Computed values

Task: estimate the ωB97M-V/SMD//B3LYP-D4 result for the second transition state in the aqueous cleavage of the Ge-Si bond of GeH2(SiH3)-SiH3 (a cluster model of SiGe) by F⁻ with NH4⁺ (3 further explicit waters, etchant at 1 mol/L, its parts already together, direct path with no adduct; at this point: H transfer).
Answer: intrinsic atomic orbital (IAO) charge on the Ge center 0.65 e and IAO-derived partial atomic charge on the Si being displaced -0.07 e

Task: estimate the ωB97M-V/SMD//B3LYP-D4 result for the fourth transition state in the aqueous cleavage of the Ge-Si bond of Ge(SiH3)F2-SiH3 (a cluster model of SiGe) by F⁻ (3 further explicit waters, etchant at 1 mol/L, associative path; at this point: H transfer).
Answer: intrinsic atomic orbital (IAO) charge on the Ge center 1.44 e and IAO-derived partial atomic charge on the Si being displaced -0.14 e

Task: estimate the ωB97M-V/SMD//B3LYP-D4 result for the fourth intermediate in the aqueous cleavage of the Ge-Sn bond of GeF3-SnH3 (a cluster model of GeSn) by F⁻ (3 further explicit waters, etchant at 1 mol/L, associative path; at this point: with the bond broken and a new group on the center).
Answer: intrinsic atomic orbital (IAO) charge on the Ge center 1.88 e and IAO-derived partial atomic charge on the Sn being displaced -0.12 e

Q: What does ωB97M-V/SMD//B3LYP-D4 give for the second transition state in the aqueous cleavage of the Ge-Ge bond of Ge(GeH3)(OH)2-GeH3 (a cluster model of germanium) by HF2⁻ with NH4⁺ (3 further explicit waters, etchant at 1 mol/L, its parts already together, direct path with no adduct; at this point: H transfer)?
A: The intrinsic atomic orbital (IAO) charge on the Ge center is 1.39 e and the IAO-derived partial atomic charge on the Ge being displaced is -0.15 e.

Task: estimate the ωB97M-V/SMD//B3LYP-D4 result for the intermediate in the aqueous cleavage of the Ge-Ge bond of Ge(GeH3)F2-GeH3 (a cluster model of germanium) by water (3 further explicit waters, in pure water, direct path with no adduct; at this point: with the bond broken and a new group on the center).
Answer: intrinsic atomic orbital (IAO) charge on the Ge center 1.44 e, IAO-derived partial atomic charge on the Ge being displaced -0.31 e and Wiberg bond order of the new Ge–O bond 0.79

Task: estimate the ωB97M-V/SMD//B3LYP-D4 result for TS2 for aqueous Ge–Si hydrolysis of GeH3-SiH3 (SiGe cluster model) by H2O (3 further explicit waters, in pure water, direct path with no adduct; at this point: 2 H transfers).
Answer: intrinsic atomic orbital (IAO) charge on the Ge center 0.82 e and IAO-derived partial atomic charge on the Si being displaced -0.12 e

Q: What does ωB97M-V/SMD//B3LYP-D4 give for the third transition state in the aqueous cleavage of the Ge-Ge bond of Ge(OH)2-Ge on an edge of a ten-atom cage cut from germanium and capped with H, as on a (100) face (a cluster model of germanium) by HF (3 further explicit waters, etchant at 1 mol/L, associative path; at this point: H transfer)?
A: The intrinsic atomic orbital (IAO) charge on the Ge center is 1.38 e and the IAO-derived partial atomic charge on the Ge being displaced is -0.40 e.

Task: estimate the ωB97M-V/SMD//B3LYP-D4 result for the intermediate (INT) along the aqueous-phase pathway for Ge–Si bond breaking by the NH2O⁻ anion in the GeH2(SiH3)-SiH3 cluster model of SiGe (3 further explicit waters, etchant at 1 mol/L, direct path with no adduct; at this point: with the bond broken and a new group on the center).
Answer: intrinsic atomic orbital (IAO) charge on the Ge center 0.62 e, IAO-derived partial atomic charge on the Si being displaced -0.29 e and Wiberg bond order of the new Ge–O bond 0.66

Task: estimate the ωB97M-V/SMD//B3LYP-D4 result for the second intermediate in the aqueous oxidation of the Ge-Si bond of Ge(OH)3-SiH3 (a cluster model of SiGe) by HO2⁻ (3 further explicit waters, etchant at 1 mol/L, multistep oxidation; at this point: with the bond broken and nothing in its place).
Answer: intrinsic atomic orbital (IAO) charge on the Ge center 0.79 e and IAO-derived partial atomic charge on the Si being displaced 1.02 e

Task: estimate the ωB97M-V/SMD//B3LYP-D4 result for the second intermediate in the aqueous cleavage of the Ge-Ge bond of Ge(GeH3)3-GeH3 (a cluster model of germanium) by water (3 further explicit waters, in pure water, direct path with no adduct; at this point: with the bond broken and a new group on the center).
Answer: intrinsic atomic orbital (IAO) charge on the Ge center 0.38 e, IAO-derived partial atomic charge on the Ge being displaced -0.27 e and Wiberg bond order of the new Ge–O bond 0.58

Task: estimate the ωB97M-V/SMD//B3LYP-D4 result for the intermediate in the aqueous cleavage of the Ge-Ge bond of Ge(GeH3)2(OH)-GeH3 (a cluster model of germanium) by F⁻ (3 further explicit waters, etchant at 1 mol/L, direct path with no adduct; at this point: with the bond broken and a new group on the center).
Answer: intrinsic atomic orbital (IAO) charge on the Ge center 0.95 e, IAO-derived partial atomic charge on the Ge being displaced -0.42 e and Wiberg bond order of the new Ge–F bond 0.57

Task: estimate the ωB97M-V/SMD//B3LYP-D4 result for INT2 for Ge–Sn bond cleavage in GeF3-SnH3 (GeSn cluster model) by aqueous OH⁻ (3 further explicit waters, etchant at 1 mol/L, associative path; at this point: with the bond broken and a new group on the center).
Answer: intrinsic atomic orbital (IAO) charge on the Ge center 1.89 e and IAO-derived partial atomic charge on the Sn being displaced -0.15 e

Task: estimate the ωB97M-V/SMD//B3LYP-D4 result for the third transition state in the aqueous cleavage of the Ge-Ge bond of GeH2F-GeH3 (a cluster model of germanium) by water (3 further explicit waters, in pure water, associative path; at this point: H transfer).
Answer: intrinsic atomic orbital (IAO) charge on the Ge center 1.26 e and IAO-derived partial atomic charge on the Ge being displaced -0.18 e

Q: What does ωB97M-V/SMD//B3LYP-D4 give for the third transition state in the aqueous cleavage of the Ge-Si bond of Ge(SiH3)(OH)2-SiH3 (a cluster model of SiGe) by F⁻ (no further explicit waters, etchant at 1 mol/L, associative path; at this point: H transfer)?
A: The intrinsic atomic orbital (IAO) charge on the Ge center is 1.35 e and the IAO-derived partial atomic charge on the Si being displaced is -0.01 e.

Task: estimate the ωB97M-V/SMD//B3LYP-D4 result for the third transition state in the aqueous cleavage of the Ge-Ge bond of Ge(GeH3)(OH)2-GeH3 (a cluster model of germanium) by HF with acetic acid (3 further explicit waters, etchant at 1 mol/L, its parts already together, associative path; at this point: 2 H transfers).
Answer: intrinsic atomic orbital (IAO) charge on the Ge center 1.40 e and IAO-derived partial atomic charge on the Ge being displaced -0.27 e

Task: estimate the ωB97M-V/SMD//B3LYP-D4 result for the third transition state in the aqueous cleavage of the Ge-Ge bond of Ge(GeH3)(OH)2-GeH3 (a cluster model of germanium) by H3PO4 (3 further explicit waters, etchant at 1 mol/L, associative path; at this point: 2 H transfers).
Answer: intrinsic atomic orbital (IAO) charge on the Ge center 1.34 e and IAO-derived partial atomic charge on the Ge being displaced -0.21 e